According to r2SCAN meta-GGA, the (11-20) surface of CdGa4As4S [R3m] has an IP of 5.33 eV.